DFT results

Task: estimate the GGA-PBEsol result for a kink on the close-packed B-type step (triangular microfacet) on the (111) surface of Al [Fm$\bar{3}$m] (non-reconstructed (17 19 9) vicinal model, 12.8 Å between kinks, 8.2 Å terraces).
Answer: decrease in kink formation energy upon structural relaxation 37 meV and number of missing neighbors within 3.41 Å per kink, in excess of those of the straight step 1